Computed values

The (010) surface of AgIn2Te3I (Cm) (6.7 Å film) was studied in PBEsol, where its ionization potential equals 5.09 eV.
Within LDA, a 2D form of Mo2SeTe3 (C2/m, no. 12) (layer count 2) is found to have an ionization potential of 5.35 eV.
The (11-20) surface of Sn2Ge3C (P3m1) (3.9 Å film) was studied in HSE06 (remark: doubtful: this k-mesh is coarse for a metal), where its ionization potential equals 4.88 eV.
Within PBEsol+SOC, a 2D form of CuC4N2H4Cl2 (C2/m, no. 12) (layer count 1) is found to have an ionization potential of 5.42 eV.